Computed values

formula; symmetry; system; method; remark; result
vapor-phase ligand metathesis of NbCl5 with SiH(CH3)3 giving NbHCl4 and SiCl(CH3)3; -; -; PW6B95-D3(BJ)//ωB97X-D3(BJ); not checked against measurements; enthalpic barrier at 298 K from infinitely separated reactants along the singlet reaction path 37.2 kJ/mol
bare W(110); -; "tetrakis(dimethylamido)hafnium adsorbed on a full inhibitor layer of hexanethiol (bound by HexSH → C6H13S* + ½ H2; 6.1 per nm²), 1.48 nm² cell"; r²SCAN+rVV10; -; "smallest adsorbate–inhibitor H–H separation 2.28 Å; Δz of the precursor's Hf from the undisturbed layer's top heavy atom, positive above it 4.4 Å; net Bader charge of the adsorbed molecule 0.01 e"
metal-insulator-metal stack (amorphous HfO2, TiN(001) electrodes, O excess of 5.2 atoms/nm²); -; "Hf atom (bonded to 5 O at 1.88 to 2.15 Å; bonded to the added O; 3.4 Å into the amorphous HfO2 from the electrode's outer plane) at interstitial O (4.3 Å into the amorphous HfO2 from the electrode's outer plane) in a stack"; PBEsol ΔSCF on r²SCAN geometries; "atoms' shifts narrowly missed their lab check; one small model of the interface; the stack has a lower, rebuilt form; includes a wider rearrangement of the stack; atoms move off their sites; the frozen core made Hf's shifts 21% too large in test molecules"; "Hf 4f core-level shift relative to the same atom in the defect-free structure -0.61 eV; Hf 4f initial-state shift referenced to the same atom without the defect -0.71 eV; ΔEB^final(Hf 4f), screening term only, vs. the same atom without the defect 0.10 eV"
p(2×2)-O/Ir(111) (0.25 ML, fcc hollow); -; "surface Ir atom (bonded to 9 Ir, and to Cl of the adsorbate; 1.2 Å below the adsorbate-free surface's top heavy atom; one of 2 alike) beside intact adsorbed TaCl5, coverage 0.98 per nm²"; r²SCAN on r²SCAN+rVV10 geometries; "at best metastable, as a reacted form is lower; a bond of the surface opens"; "ground-state partial charge on Ir from Bader analysis 0.11 e; final-state partial charge on Ir from Bader analysis, including the charge of the core hole -0.06 e; difference between the highest and lowest initial-state Ir 4f7/2 shifts of like atoms 0.23 eV"
substitutional B on Si sites at the (114)[1-10] symmetric tilt grain boundary of C11b-MoSi2; -; one solute atom per 0.81 nm²; RPBE; not checked against measurements; E_seg at the most stable segregation site, relative to a substitutional site in bulk MoSi2 (negative if bound) -1.39 eV
hexagonal carborundum; No. 186; (0001) stacking fault (4,2), 4H polytype, Zhdanov numbers counted towards the Si face, repeated every 45 Å; HSE06 on r²SCAN geometries; -; "calculated band gap reduction 0.436 eV; ΔEv relative to the perfect crystal 0.011 eV; conduction band offset relative to the perfect crystal (positive upward) -0.425 eV; calculated bandgap of the fault-free crystal 3.139 eV"
Br-covered Au(111) (3.4 Br atoms per nm² on the terrace); -; etch step *AuBr + *Br → AuBr2(g) (the Au is an adatom, and takes Br from the terrace), 1.16 nm² cell; r²SCAN+rVV10; -; "gold-bromine distance in the transition-state geometry, for the bond that forms 3.00 Å; r(Au-Br) at the TS, bond broken 2.98 Å; lower bound on the imaginary frequency of the transition state 39 cm^-1"
bare C54 TiSi2(001) surface; -; "reaction HfCl4 → HfCl3* + Cl* at a full inhibitor layer of 3-hexyne (bound by hexyne → C6H9* + H*; 2.6 per nm²), less one molecule per cell,, 1.57 nm² cell, gas at 10 Pa"; transition-state theory on optB88-vdW//r²SCAN+rVV10; "not checked against measurements; from a constrained structure, not a true saddle; the product can fall back, so it assumes a further step that takes 1 s; the slab has a lower form; with estimated vibrations"; "log₁₀ of the net reaction rate per surface site (s⁻¹) at 150 °C, side reactions ignored -5.7; log₁₀ of the net reaction rate per surface site (s⁻¹) at 250 °C, side reactions ignored -4.6; log₁₀ of the net reaction rate per surface site (s⁻¹) at 350 °C, side reactions ignored -3.8"
beta-Si3N4 (0001) surface bearing 6.0 NH2 and 6.0 NH per nm²; -; "etch step (*N)2SiF2 + Cl2(g) → (*N)SiClF2 + *NCl (Cl2 breaking the Si-N back bond; once the site has reacted with 1 HF; the site also has a dative bond to *NH2), 1.50 nm² cell"; rev-vdW-DF2//r²SCAN+rVV10; "r2SCAN+rVV10 missed its lab check on barriers; a higher saddle may lie on the way; a lower path may exist"; "forward activation barrier starting from the adsorbed reactant 1.46 eV; transition-state energy relative to the separated reactants 0.87 eV; reverse barrier from an intermediate 0.87 eV; effective barrier, defined as the largest rise from any state to a later state 1.46 eV"
gas-phase ion-pair formation e⁻ + ZrCp2Cl2 → ZrCpCl2⁺ + Cp⁻ + e⁻; -; -; B2GP-PLYP-D3(BJ)//ωB97X-D3(BJ); not checked against measurements; 0 K thermochemical limit for the reaction 9.00 eV
H_i in low-density a-InGaZnO4 (ρ = 5.53 g/cm³); -; charge -1, as a hydroxyl whose O is bonded to Zn at 1.94 Å, Ga at 2.02 Å, with the next O 2.25 Å from H; DFT (r2SCAN); "a learned potential made the glass; this method's wavenumbers just missed their lab check"; "harmonic O–H stretch wavenumber 3763 cm^-1; d_O-H 0.964 Å; Bader charge of H 0.56 e"
gas-phase DI channel e⁻ + C2F6 → 2e⁻ + C2F5⁺ + F; -; parent molecule: hexafluoroethane; ωB97M-V//ωB97X-D3(BJ); -; 0 K thermochemical limit for the reaction 14.52 eV
polar orthorhombic (Pca21) Hf0.5Zr0.5O2; -; clamped to the polar phase's (111) plane at +3% biaxial strain, in its own lowest orientation, one quasi-random Hf16Zr16O64 cell; DFT (r2SCAN); not checked against measurements; energy difference from the polar Pca2_1 film, E − E_film(Pca2_1) 0.0 meV per formula unit
dissociation of adsorbed CH3OH into CH3O* and H* on Si-terminated TaSi2(10-12); -; -; optB88-vdW//rev-vdW-DF2; "the same calculation in rev-vdW-DF2 missed its lab check; the surface itself rearranges"; "intrinsic activation energy of the surface step, from the adsorbed reactant 0.45 eV; transition-state energy relative to the gas-phase reactant -0.16 eV"
pair of neutral Kr and I atoms in vacuum; -; lowest electronic state found, relative to the separate atoms; scalar-relativistic PBE0; not checked against measurements; "pair potential V(r) at r = 1.3 Å 81.74 eV; pair potential V(r) at r = 1.4 Å 57.29 eV; pair potential V(r) at r = 1.5 Å 40.36 eV; pair potential V(r) at r = 1.6 Å 28.70 eV; pair potential V(r) at r = 1.8 Å 14.94 eV; pair potential V(r) at r = 2 Å 7.725 eV"
germanium; -; N-vacancy complex (N_Ge–V_Ge), at the measured lattice, charge -3; DFT (r2SCAN); -; "Ge Bader charge (mean of 3 atoms, 4.8 Å from defect centre) -0.03 e; q_Bader(Ge) for one atom 5.2 Å from the defect center -0.04 e"